## (201)-oriented melilite-type Be2GeNd2O7 surface
DFT (r2SCAN) results
remark: 4f levels left out
IP: 6.05 eV

## (100)-oriented Ag2BaHg2O4 surface in P4/nbm, no. 125
DFT (r2SCAN) results
IP: 5.91 eV

## (100)-oriented CaCdSe2 surface in P-4m2, no. 115
r2SCAN+rVV10 results
IP: 5.90 eV

## (011)-oriented HRb3S2 surface in P2_1/c, no. 14
r2SCAN+rVV10 results
IP: 2.70 eV